Calculated properties

The (110) facet of monoclinic lithium peroxide (Li₂O₂) (space group C2/m, monoclinic) (outermost layer Li, subsurface O) was studied in DFT (r2SCAN), where its surface energy equals 0.62 J/m².
Within DFT (r2SCAN), the (10-12) surface of ZrCuGa (space group P63/mmc) (ending in CuGa over 2 Zr) is found to have a surface energy of 1.55 J/m².
monoclinic C₆H₆CdN₈O₄(001) surface (space group C2/c, monoclinic) (outermost layer O (out of CO₂N₂), subsurface CON₂ (out of CO₂N₂), H, CNH, NH, CdC₂, NH, CNH, H and CO₂N₂) was studied in r²SCAN+rVV10, where its surface energy equals 0.35 J/m².
The (100) facet of tetragonal protactinium tetrachloride (PaCl₄) (space group I4₁/amd, tetragonal) (outermost layer Cl, subsurface PaCl₂) was studied in r²SCAN+rVV10, where its surface energy equals 0.34 J/m².
Within DFT (r2SCAN), tetragonal BaRh₂B₂(001) surface (space group I4/mmm, tetragonal) (outermost layer a half-occupied layer of Ba, subsurface B) is found to have a surface energy of 0.87 J/m².
Within DFT (r2SCAN), cubic TiNbFe₄(110) surface (space group F4̄3m, cubic) (outermost layer a half-occupied layer of Fe, subsurface TiNbFe₂) is found to have a surface energy of 2.70 J/m².
monoclinic La₅B₂N₆(010) surface (space group C2/m, monoclinic) (outermost layer La₅B₂N₆, subsurface La₅B₂N₆) was studied in DFT (r2SCAN), where its surface energy equals 1.16 J/m².
Within DFT (r2SCAN), the (110) surface of Tb3Tl5 (space group Cmcm) (ending in Tl over Tb) is found to have a surface energy of 0.85 J/m².
Within r²SCAN+rVV10, monoclinic Ge₃SbSe₆(102̄) surface (space group P2₁/m, monoclinic) (outermost layer Se, subsurface SbSe₂) is found to have a surface energy of 0.18 J/m².
Within DFT (r2SCAN), tetragonal Pd₃As(110) surface (space group I4̄, tetragonal) (outermost layer 2 Pd, subsurface PdAs) is found to have a surface energy of 0.96 J/m².
trigonal BaZnMo₂O₈(011̄2) surface (space group P3̄m1, trigonal) (outermost layer 2 O, subsurface O) was studied in DFT (r2SCAN), where its surface energy equals 0.35 J/m².
Within DFT (r2SCAN), orthorhombic TaRhGe(210) surface (space group Pnma, orthorhombic) (outermost layer Ge, subsurface Ta) is found to have a surface energy of 1.99 J/m².
Within DFT (r2SCAN), the (110) surface of ZrRhBi (space group F-43m) (ending in ZrRhBi over ZrRhBi) is found to have a surface energy of 1.47 J/m².
Within DFT (r2SCAN), the (001) surface of B19 VPt (space group Pmma) (ending in Pt over V) is found to have a surface energy of 2.12 J/m².
monoclinic KSmP₄O₁₂(010) surface (space group C2/c, monoclinic) (outermost layer 2 O, subsurface 2 O) was studied in DFT (r2SCAN), where its surface energy equals 0.51 J/m².
monoclinic Nb₂PdSe₆(401̄) surface (space group C2/m, monoclinic) (outermost layer Se, subsurface Se, Nb, Se and Pd) was studied in r²SCAN+rVV10, where its surface energy equals 0.32 J/m².